gaseous Al2Cl6 (name: aluminium trichloride dimer) was studied in binary-encounter-Bethe (BEB) theory on Hartree-Fock orbitals with an ωB97M-V threshold (remark: not checked against measurements), where its total electron-impact ionization cross section at 12 eV equals 0.0351 Å², its total electron-impact ionization cross section at 15 eV equals 1.63 Å², its total electron-impact ionization cross section at 20 eV equals 6.97 Å², its total electron-impact ionization cross section at 30 eV equals 14.4 Å², its total electron-impact ionization cross section at 50 eV equals 20.3 Å² and its total electron-impact ionization cross section at 70 eV equals 21.5 Å².
Within binary-encounter-Bethe (BEB) theory on Hartree-Fock orbitals with an ωB97M-V threshold, gaseous TeF3 (name: tellurium trifluoride) (remark: not checked against measurements) is found to have a total electron-impact ionization cross section at 12 eV of 0.0784 Å², a total electron-impact ionization cross section at 15 eV of 0.300 Å², a total electron-impact ionization cross section at 20 eV of 1.05 Å², a total electron-impact ionization cross section at 30 eV of 3.05 Å², a total electron-impact ionization cross section at 50 eV of 5.17 Å² and a total electron-impact ionization cross section at 70 eV of 6.03 Å².
Within binary-encounter-Bethe (BEB) theory on Hartree-Fock orbitals with an ωB97M-V threshold, gaseous GaClBr2 (name: dibromochlorogallium) (remark: not checked against measurements) is found to have a total electron-impact ionization cross section at 12 eV of 0.131 Å², a total electron-impact ionization cross section at 15 eV of 1.92 Å², a total electron-impact ionization cross section at 20 eV of 5.32 Å², a total electron-impact ionization cross section at 30 eV of 9.42 Å², a total electron-impact ionization cross section at 50 eV of 12.5 Å² and a total electron-impact ionization cross section at 70 eV of 12.9 Å².
gaseous WOCl4 (name: tetrachlorooxotungsten) was studied in binary-encounter-Bethe (BEB) theory on Hartree-Fock orbitals with an ωB97M-V threshold (remark: not checked against measurements; Hartree-Fock's electronic state may differ from DFT's), where its total electron-impact ionization cross section at 12 eV equals 0.0822 Å², its total electron-impact ionization cross section at 15 eV equals 1.16 Å², its total electron-impact ionization cross section at 20 eV equals 4.84 Å², its total electron-impact ionization cross section at 30 eV equals 10.3 Å², its total electron-impact ionization cross section at 50 eV equals 15.0 Å² and its total electron-impact ionization cross section at 70 eV equals 16.1 Å².
gaseous PFCl2 (name: dichlorofluorophosphine) was studied in binary-encounter-Bethe (BEB) theory on Hartree-Fock orbitals with an ωB97M-V threshold (remark: not checked against measurements), where its total electron-impact ionization cross section at 12 eV equals 0.147 Å², its total electron-impact ionization cross section at 15 eV equals 0.909 Å², its total electron-impact ionization cross section at 20 eV equals 2.94 Å², its total electron-impact ionization cross section at 30 eV equals 6.05 Å², its total electron-impact ionization cross section at 50 eV equals 8.77 Å² and its total electron-impact ionization cross section at 70 eV equals 9.44 Å².
Within binary-encounter-Bethe (BEB) theory on Hartree-Fock orbitals with an ωB97M-V threshold, gaseous AlCl2(SH) (name: dichloro(sulfanyl)aluminium) (remark: not checked against measurements) is found to have a total electron-impact ionization cross section at 12 eV of 0.220 Å², a total electron-impact ionization cross section at 15 eV of 1.55 Å², a total electron-impact ionization cross section at 20 eV of 4.77 Å², a total electron-impact ionization cross section at 30 eV of 8.81 Å², a total electron-impact ionization cross section at 50 eV of 11.8 Å² and a total electron-impact ionization cross section at 70 eV of 12.2 Å².
gaseous SeO2(OH) (name: hydroxodioxoselenium) was studied in binary-encounter-Bethe (BEB) theory on Hartree-Fock orbitals with an ωB97M-V threshold (remark: not checked against measurements; its ionization threshold is unsure), where its total electron-impact ionization cross section at 12 eV equals 0.0299 Å², its total electron-impact ionization cross section at 15 eV equals 0.312 Å², its total electron-impact ionization cross section at 20 eV equals 1.38 Å², its total electron-impact ionization cross section at 30 eV equals 3.59 Å², its total electron-impact ionization cross section at 50 eV equals 5.85 Å² and its total electron-impact ionization cross section at 70 eV equals 6.69 Å².
gaseous InHFCl (name: chlorofluorohydridoindium) was studied in binary-encounter-Bethe (BEB) theory on Hartree-Fock orbitals with an ωB97M-V threshold (remark: not checked against measurements), where its total electron-impact ionization cross section at 12 eV equals 0.0312 Å², its total electron-impact ionization cross section at 15 eV equals 0.721 Å², its total electron-impact ionization cross section at 20 eV equals 2.41 Å², its total electron-impact ionization cross section at 30 eV equals 4.76 Å², its total electron-impact ionization cross section at 50 eV equals 7.06 Å² and its total electron-impact ionization cross section at 70 eV equals 7.76 Å².
Within binary-encounter-Bethe (BEB) theory on Hartree-Fock orbitals with an ωB97M-V threshold, gaseous IrCl4 (name: iridium tetrachloride) (remark: not checked against measurements; Hartree-Fock's electronic state may differ from DFT's) is found to have a total electron-impact ionization cross section at 12 eV of 0.0550 Å², a total electron-impact ionization cross section at 15 eV of 1.28 Å², a total electron-impact ionization cross section at 20 eV of 4.97 Å², a total electron-impact ionization cross section at 30 eV of 10.2 Å², a total electron-impact ionization cross section at 50 eV of 14.7 Å² and a total electron-impact ionization cross section at 70 eV of 15.7 Å².
gaseous Ge(O)H2 (name: dihydridooxogermanium) was studied in binary-encounter-Bethe (BEB) theory on Hartree-Fock orbitals with an ωB97M-V threshold (remark: not checked against measurements), where its total electron-impact ionization cross section at 12 eV equals 0.403 Å², its total electron-impact ionization cross section at 15 eV equals 1.10 Å², its total electron-impact ionization cross section at 20 eV equals 2.41 Å², its total electron-impact ionization cross section at 30 eV equals 4.28 Å², its total electron-impact ionization cross section at 50 eV equals 5.71 Å² and its total electron-impact ionization cross section at 70 eV equals 5.98 Å².
Within binary-encounter-Bethe (BEB) theory on Hartree-Fock orbitals with an ωB97M-V threshold, gaseous ZnEt(OSiH3) (name: ethyl(siloxo)zinc) (remark: not checked against measurements) is found to have a total electron-impact ionization cross section at 12 eV of 0.296 Å², a total electron-impact ionization cross section at 15 eV of 1.48 Å², a total electron-impact ionization cross section at 20 eV of 4.37 Å², a total electron-impact ionization cross section at 30 eV of 8.63 Å², a total electron-impact ionization cross section at 50 eV of 12.2 Å² and a total electron-impact ionization cross section at 70 eV of 13.2 Å².
gaseous GeBr4 (name: germanium tetrabromide) was studied in binary-encounter-Bethe (BEB) theory on Hartree-Fock orbitals with an ωB97M-V threshold (remark: not checked against measurements), where its total electron-impact ionization cross section at 12 eV equals 0.468 Å², its total electron-impact ionization cross section at 15 eV equals 3.23 Å², its total electron-impact ionization cross section at 20 eV equals 8.09 Å², its total electron-impact ionization cross section at 30 eV equals 13.8 Å², its total electron-impact ionization cross section at 50 eV equals 17.7 Å² and its total electron-impact ionization cross section at 70 eV equals 18.0 Å².
Within binary-encounter-Bethe (BEB) theory on Hartree-Fock orbitals with an ωB97M-V threshold, gaseous CMe4 (name: neopentane) (remark: not checked against measurements) is found to have a total electron-impact ionization cross section at 12 eV of 0.267 Å², a total electron-impact ionization cross section at 15 eV of 1.41 Å², a total electron-impact ionization cross section at 20 eV of 4.54 Å², a total electron-impact ionization cross section at 30 eV of 9.25 Å², a total electron-impact ionization cross section at 50 eV of 13.2 Å² and a total electron-impact ionization cross section at 70 eV of 14.0 Å².
Within binary-encounter-Bethe (BEB) theory on Hartree-Fock orbitals with an ωB97M-V threshold, gaseous MoO2(OH)2 (name: dihydroxodioxomolybdenum) (remark: not checked against measurements; Hartree-Fock's electronic state may differ from DFT's) is found to have a total electron-impact ionization cross section at 12 eV of 0.0313 Å², a total electron-impact ionization cross section at 15 eV of 0.348 Å², a total electron-impact ionization cross section at 20 eV of 1.88 Å², a total electron-impact ionization cross section at 30 eV of 4.86 Å², a total electron-impact ionization cross section at 50 eV of 7.83 Å² and a total electron-impact ionization cross section at 70 eV of 8.98 Å².
gaseous C3F6 (name: hexafluoropropene) was studied in binary-encounter-Bethe (BEB) theory on Hartree-Fock orbitals with an ωB97M-V threshold (remark: not checked against measurements), where its total electron-impact ionization cross section at 12 eV equals 0.0866 Å², its total electron-impact ionization cross section at 15 eV equals 0.327 Å², its total electron-impact ionization cross section at 20 eV equals 0.832 Å², its total electron-impact ionization cross section at 30 eV equals 3.38 Å², its total electron-impact ionization cross section at 50 eV equals 6.88 Å² and its total electron-impact ionization cross section at 70 eV equals 8.54 Å².
Within binary-encounter-Bethe (BEB) theory on Hartree-Fock orbitals with an ωB97M-V threshold, gaseous ZnEtF (name: ethylfluorozinc) (remark: not checked against measurements) is found to have a total electron-impact ionization cross section at 12 eV of 0.175 Å², a total electron-impact ionization cross section at 15 eV of 0.678 Å², a total electron-impact ionization cross section at 20 eV of 2.42 Å², a total electron-impact ionization cross section at 30 eV of 5.22 Å², a total electron-impact ionization cross section at 50 eV of 7.87 Å² and a total electron-impact ionization cross section at 70 eV of 8.69 Å².
gaseous CF3Br (name: bromotrifluoromethane) was studied in binary-encounter-Bethe (BEB) theory on Hartree-Fock orbitals with an ωB97M-V threshold (remark: not checked against measurements), where its total electron-impact ionization cross section at 12 eV equals 0.0620 Å², its total electron-impact ionization cross section at 15 eV equals 0.740 Å², its total electron-impact ionization cross section at 20 eV equals 1.90 Å², its total electron-impact ionization cross section at 30 eV equals 4.15 Å², its total electron-impact ionization cross section at 50 eV equals 6.53 Å² and its total electron-impact ionization cross section at 70 eV equals 7.39 Å².
gaseous (CF3)2C=CH2 (name: hexafluoroisobutene) was studied in binary-encounter-Bethe (BEB) theory on Hartree-Fock orbitals with an ωB97M-V threshold (remark: not checked against measurements), where its total electron-impact ionization cross section at 12 eV equals 0.0133 Å², its total electron-impact ionization cross section at 15 eV equals 0.276 Å², its total electron-impact ionization cross section at 20 eV equals 1.12 Å², its total electron-impact ionization cross section at 30 eV equals 4.44 Å², its total electron-impact ionization cross section at 50 eV equals 8.66 Å² and its total electron-impact ionization cross section at 70 eV equals 10.5 Å².
gaseous SbCl2(OEt) (name: dichloro(ethoxo)antimony) was studied in binary-encounter-Bethe (BEB) theory on Hartree-Fock orbitals with an ωB97M-V threshold (remark: not checked against measurements), where its total electron-impact ionization cross section at 12 eV equals 0.229 Å², its total electron-impact ionization cross section at 15 eV equals 1.74 Å², its total electron-impact ionization cross section at 20 eV equals 5.49 Å², its total electron-impact ionization cross section at 30 eV equals 10.9 Å², its total electron-impact ionization cross section at 50 eV equals 15.4 Å² and its total electron-impact ionization cross section at 70 eV equals 16.3 Å².
Within binary-encounter-Bethe (BEB) theory on Hartree-Fock orbitals with an ωB97M-V threshold, gaseous GeFCl2 (name: dichlorofluorogermyl radical) (remark: not checked against measurements) is found to have a total electron-impact ionization cross section at 12 eV of 0.145 Å², a total electron-impact ionization cross section at 15 eV of 0.826 Å², a total electron-impact ionization cross section at 20 eV of 2.92 Å², a total electron-impact ionization cross section at 30 eV of 6.06 Å², a total electron-impact ionization cross section at 50 eV of 8.74 Å² and a total electron-impact ionization cross section at 70 eV of 9.38 Å².
Within binary-encounter-Bethe (BEB) theory on Hartree-Fock orbitals with an ωB97M-V threshold, gaseous PdO2 (name: palladium dioxide) (remark: not checked against measurements; its ionization threshold is unsure; Hartree-Fock's electronic state may differ from DFT's; a ground state's spin is unsure; spin-contaminated) is found to have a total electron-impact ionization cross section at 12 eV of 0.0844 Å², a total electron-impact ionization cross section at 15 eV of 0.450 Å², a total electron-impact ionization cross section at 20 eV of 1.66 Å², a total electron-impact ionization cross section at 30 eV of 3.77 Å², a total electron-impact ionization cross section at 50 eV of 5.86 Å² and a total electron-impact ionization cross section at 70 eV of 6.61 Å².
Within binary-encounter-Bethe (BEB) theory on Hartree-Fock orbitals with an ωB97M-V threshold, gaseous C6F6 (name: hexafluorobenzene) (remark: not checked against measurements) is found to have a total electron-impact ionization cross section at 12 eV of 0.409 Å², a total electron-impact ionization cross section at 15 eV of 1.02 Å², a total electron-impact ionization cross section at 20 eV of 2.23 Å², a total electron-impact ionization cross section at 30 eV of 6.00 Å², a total electron-impact ionization cross section at 50 eV of 10.7 Å² and a total electron-impact ionization cross section at 70 eV of 12.8 Å².
Within binary-encounter-Bethe (BEB) theory on Hartree-Fock orbitals with an ωB97M-V threshold, gaseous TaO(OMe)3 (name: trimethoxooxotantalum) (remark: not checked against measurements; Hartree-Fock's electronic state may differ from DFT's) is found to have a total electron-impact ionization cross section at 12 eV of 0.139 Å², a total electron-impact ionization cross section at 15 eV of 1.31 Å², a total electron-impact ionization cross section at 20 eV of 4.46 Å², a total electron-impact ionization cross section at 30 eV of 10.1 Å², a total electron-impact ionization cross section at 50 eV of 15.4 Å² and a total electron-impact ionization cross section at 70 eV of 17.1 Å².
gaseous Si(CH2tBu)Cl3 (name: trichloro(neopentyl)silane) was studied in binary-encounter-Bethe (BEB) theory on Hartree-Fock orbitals with an ωB97M-V threshold (remark: not checked against measurements), where its total electron-impact ionization cross section at 12 eV equals 0.152 Å², its total electron-impact ionization cross section at 15 eV equals 1.88 Å², its total electron-impact ionization cross section at 20 eV equals 7.39 Å², its total electron-impact ionization cross section at 30 eV equals 15.6 Å², its total electron-impact ionization cross section at 50 eV equals 22.5 Å² and its total electron-impact ionization cross section at 70 eV equals 24.0 Å².